Q: What does MACE-MPA-0 (machine-learned potential) give for Sn2Ge3C (space group P3m1, no. 156) (biaxially strained by -1.2% in the (10-10) plane)?
A: The strain energy is 2.071 meV atom⁻¹ and the average in-plane stress (tensile positive) is -1.229 GPa.

Q: What does r2SCAN meta-GGA give for Zn2HgMgS4 (space group R3m, no. 160) (biaxially strained by -1.2% in the (0001) plane)?
A: The strain energy is 2.333 meV atom⁻¹ and the average in-plane stress (tensile positive) is -1.444 GPa.

Q: What does rev-vdW-DF2 give for Li4NCl (space group R-3m, no. 166) (biaxially strained by -0.5% in the (0001) plane)?
A: The strain energy is 0.214 meV atom⁻¹ and the average in-plane stress (tensile positive) is -0.537 GPa.

Q: What does PET-OMat-S (machine-learned potential) give for InCd2AgS4 (space group I-42m, no. 121) (biaxially strained by -1.5% in the (001) plane)?
A: The strain energy is 1.748 meV atom⁻¹ and the average in-plane stress (tensile positive) is -0.733 GPa.

Task: estimate the PET-MAD-S 1.6 (machine-learned potential) result for Ga2At3 (space group I4_1/amd, no. 141) (biaxially strained by +1.5% in the (110) plane).
Answer: strain energy 1.261 meV atom⁻¹ and average in-plane stress (tensile positive) 0.353 GPa

Task: estimate the PET-OMat-S (machine-learned potential) result for AlZnNi3Ca (space group P2/m, no. 10) ([100] axis strained uniaxially by -1.5%).
Answer: strain energy 1.387 meV atom⁻¹ and axial stress under uniaxial loading (tensile positive) -1.982 GPa

Task: estimate the DFT-LDA result for SnPbSSe (space group R3m, no. 160) ([1-100] axis strained uniaxially by -0.8%).
Answer: strain energy 0.338 meV atom⁻¹ and axial stress under uniaxial loading (tensile positive) -0.499 GPa

Q: What does DFT (PBEsol) give for Cd2Sn2AsSb3 (space group C2) (+1.5% uniaxial strain along [100])?
A: The strain energy is 0.994 meV atom⁻¹ and the axial stress under uniaxial loading (tensile positive) is 0.629 GPa.

Q: What does GFN1-xTB (tight binding) give for Ag4Cl3Br (space group I-42m, no. 121) ([001] axis strained uniaxially by +0.75%)?
A: The strain energy is 0.047 meV atom⁻¹ and the axial stress under uniaxial loading (tensile positive) is 0.070 GPa.

Q: What does DFT (PBEsol) give for CaSnO3 (space group Cmcm) (+1% uniaxial strain along [100])?
A: The strain energy is 1.203 meV atom⁻¹ and the axial stress under uniaxial loading (tensile positive) is 3.156 GPa.

Q: What does PET-OMAD-S (machine-learned potential) give for AuTa (space group P4/nmm, no. 129) ([100] axis strained uniaxially by -1.2%)?
A: The strain energy is 1.717 meV atom⁻¹ and the axial stress under uniaxial loading (tensile positive) is -2.683 GPa.

Task: estimate the PBEsol+D4 result for K2CaH3F (space group Immm) (+1% biaxial strain in the (001) plane).
Answer: strain energy 0.829 meV atom⁻¹ and average in-plane stress (tensile positive) 0.695 GPa

Task: estimate the MACE-MPA-0 (machine-learned potential) result for PbTe (space group P6_3/mmc, no. 194) (biaxially strained by +1.2% in the (11-20) plane).
Answer: strain energy 1.940 meV atom⁻¹ and average in-plane stress (tensile positive) 0.717 GPa

Q: What does DFT-LDA give for GaAlAs2 (space group P3m1) (+0.5% biaxial strain in the (0001) plane)?
A: The strain energy is 0.478 meV atom⁻¹ and the average in-plane stress (tensile positive) is 0.845 GPa.

Task: estimate the DFT (PBEsol) result for GeSi3 (space group P3m1, no. 156) (biaxially strained by +1.2% in the (0001) plane).
Answer: strain energy 3.873 meV atom⁻¹ and average in-plane stress (tensile positive) 2.475 GPa

Q: What does optPBE-vdW give for HgAg2GeS3Te (space group Cm, no. 8) (biaxially strained by -1.5% in the (001) plane)?
A: The strain energy is 1.525 meV atom⁻¹ and the average in-plane stress (tensile positive) is -0.591 GPa.

Q: What does PET-OMAD-S (machine-learned potential) give for Ga3InN4 (space group Amm2, no. 38) (biaxially strained by +1% in the (001) plane)?
A: The strain energy is 1.592 meV atom⁻¹ and the average in-plane stress (tensile positive) is 2.024 GPa.

Task: estimate the DFT (PBEsol) result for orthorhombic NiGe (space group Pnma, no. 62) ([010] axis strained uniaxially by -1.5%) (remark: doubtful).
Answer: strain energy 0.539 meV atom⁻¹

Q: What does r2SCAN meta-GGA give for BaS3 (space group P-42_1m, no. 113) (biaxially strained by +1% in the (001) plane)?
A: The strain energy is 1.152 meV atom⁻¹ and the average in-plane stress (tensile positive) is 0.826 GPa.

Q: What does SevenNet-l3i5 (machine-learned potential) give for Ni2Sc2Si (space group Immm, no. 71) (biaxially strained by -2.25% in the (001) plane)?
A: The strain energy is 12.53 meV atom⁻¹ and the average in-plane stress (tensile positive) is -5.936 GPa.

Task: estimate the DFT (PBEsol) result for Zn2SiO4-III (biaxially strained by -0.5% in the (010) plane).
Answer: strain energy 0.219 meV atom⁻¹ and average in-plane stress (tensile positive) -0.580 GPa

Q: What does PET-OMAD-S (machine-learned potential) give for Al2Ru (space group I4/mmm, no. 139) ([001] axis strained uniaxially by +1.5%)?
A: The strain energy is 1.782 meV atom⁻¹ and the axial stress under uniaxial loading (tensile positive) is 2.711 GPa.

Q: What does PET-OMAD-S+D3(BJ) (machine-learned potential) give for GaHg2CuTe3S (space group Cm, no. 8) (biaxially strained by +3.6% in the (001) plane)?
A: The strain energy is 8.947 meV atom⁻¹ and the average in-plane stress (tensile positive) is 1.468 GPa.

Q: What does PET-OMat-S (machine-learned potential) give for Sc3In3GaN7 (space group R3m) (-0.5% biaxial strain in the (0001) plane)?
A: The strain energy is 0.791 meV atom⁻¹ and the average in-plane stress (tensile positive) is -2.137 GPa.

Q: What does PET-OMAD-S (machine-learned potential) give for Ir4Ti3HfY2 (space group C222, no. 21) (+1.6% strain along the [100] axis, no transverse cell relaxation)?
A: The strain energy is 3.103 meV atom⁻¹ and the axial stress under uniaxial loading (tensile positive) is 3.212 GPa.

Task: estimate the SCAN+rVV10 result for Hg2STe (space group P-4m2, no. 115) (biaxially strained by +3% in the (001) plane).
Answer: strain energy 7.430 meV atom⁻¹ and average in-plane stress (tensile positive) 1.040 GPa

Q: What does r2SCAN+D3(BJ) give for Zr3SSe5 (space group P3m1, no. 156) ((0001) in-plane biaxial strain of +2%, no out-of-plane cell relaxation)?
A: The strain energy is 8.883 meV atom⁻¹ and the average in-plane stress (tensile positive) is 2.725 GPa.

Q: What does DFT-LDA give for 2H-WSe2 (space group P63/mmc) (+4.5% shear strain between [1-100] and [11-20])?
A: The strain energy is 10.46 meV atom⁻¹ and the σ_shear is 3.781 GPa.

Q: What does non-SCC DFTB (tight binding) give for w-BN (sheared by +0.75% between the [11-20] and [1-100] axes)?
A: The strain energy is 0.346 meV atom⁻¹ and the σ_shear is 2.323 GPa.

Q: What does DFT-LDA give for hexagonal BaBr2 (space group P-62m) (+1.5% uniaxial strain along [1-100])?
A: The strain energy is 0.774 meV atom⁻¹ and the axial stress under uniaxial loading (tensile positive) is 0.538 GPa.

Q: What does GFN1-xTB (tight binding) give for In6NP2As3 (space group P3m1, no. 156) (biaxially strained by -1% in the (0001) plane)?
A: The strain energy is 1.575 meV atom⁻¹ and the average in-plane stress (tensile positive) is -0.936 GPa.

Task: estimate the PET-MAD-S 1.6+D3(BJ) (machine-learned potential) result for 1T-HfS2 (space group P-3m1, no. 164) ([1-100] axis strained uniaxially by +3.6%).
Answer: strain energy 11.35 meV atom⁻¹ and axial stress under uniaxial loading (tensile positive) 4.516 GPa